Calculated properties

* Li2SiS3 (space group Imm2): PET-MAD-S 1.6 (machine-learned potential) atomic volume 19.3 Å3/atom